{"formula": "GaS", "case": "sheet", "xc": "optB88-vdW", "ionization potential [eV]": 6.3}